{"compound": "MoTiZrN₃", "space_group": "P312, no. 149", "method": "mBEEF", "V/N [A^3/atom]": 11}
{"compound": "CrReB₂", "space_group": "Amm2, no. 38", "method": "DFT-PBEsol", "V/N [A^3/atom]": 9}
{"compound": "WPd3In2", "space_group": "P4/mmm", "method": "DFT-PBEsol", "V/N [A^3/atom]": 16}
{"compound": "Cd₂Sr₃BaSb₄", "space_group": "Cm, no. 8", "method": "SevenNet-0 (machine-learned potential)", "remark": "doubtful: it relaxed to a cell whose proportions differ from the given one's by over 8%", "V/N [A^3/atom]": 36}